When HfNb3C2N2 (P3m1) is calculated with r²SCAN, the volume per atom is 11.7 Å^3/atom.